Calculated properties

tetragonal Ga2BeS4 (I-4, no. 82); r²SCAN; magnetization M: 0.00 μ_B/atom
cubic RhLaSi (P2_13, no. 198); r2SCAN+rVV10; V/N: 21.6 Å³ per atom